Calculated properties

## trigonal Pt₃SeS₃Te₂ (No. 156), P3m1 order with 17% unlike pairs
vdW-DF-C09 results
remark: doubtful: it includes the strain energy of another functional's geometry
energy relative to the P3m1 order with 33% unlike pairs: 4.083 meV/atom

## Zr3S2Se2Te2 (P3m1), P3m1 order with 17% unlike pairs
PET-OMAD-S (machine-learned potential) results
remark: doubtful: it includes the strain energy of another functional's geometry
energy relative to the P3m1 order with 33% unlike pairs: 2.182 meV/atom

## InAlBAs3 (Pm), Pm order with 56% unlike pairs
GAM results
remark: doubtful: it includes the strain energy of another functional's geometry
energy relative to the P3m1 order with 33% unlike pairs: -50.38 meV/atom

## FeCoRuGe (P3m1), P3m1 order with 67% unlike pairs
DFT-HSE06 results
remark: doubtful: it includes the strain energy of another functional's geometry
energy relative to the P3m1 order with 33% unlike pairs: -4.456 meV/atom